Simulation summary

formula	case	theory	remark	¹¹B Fermi contact term A_iso [MHz]	¹¹B anisotropic hyperfine constant b (A∥ = a + 2b) [MHz]
h-BN	B-site Si paired with a B-on-N antisite defect, at the measured lattice, charge 0, spin 1/2, about Cs symmetry, nucleus: B with 2 N at 1.45 to 1.46 Å and 1 B at 1.61 Å, 1.61 Å from the atom with the most spin, mean of 2 alike	HSE06	in a test radical the isotropic part was over 25% off the all-electron value	-20.9	3.42